With r2SCAN on HSE06 geometries, we obtain for copper at the titanium position in anatase (titanium dioxide) (charge +2, spin 5/2, about Cs symmetry, nucleus: Ti with 6 O at 1.83 to 2.32 Å, 3.33 Å from the atom with the most spin) (remark: not checked against measurements; a lower, rearranged state exists) an e²qQ/h of ⁴⁷Ti of 40.1 MHz.